Simulation summary

In3Ga4As3Sb4 (R3m) (under uniaxial strain of +1.5% in the [0001] direction) was studied in GGA-PBE, where its average transverse strain equals -0.292 %.